{"compound": "tetragonal copper(II) iodide (CuI2)", "space_group": "P4/mmm", "method": "PBE+D3(BJ)", "remark": "doubtful", "near-Fermi-level density of states (DOS, window half-width ≈ 0.2 eV) [states/eV per atom]": 0.567}